Formula, Symmetry, System, Theory, Computed E_g^dir [eV]
InAl3P4, No. 156, under biaxial strain of +2% in the (11-20) plane, PBEsol0, 2.925
Mg4CdS5, I-4m2, -, rSCAN, 3.163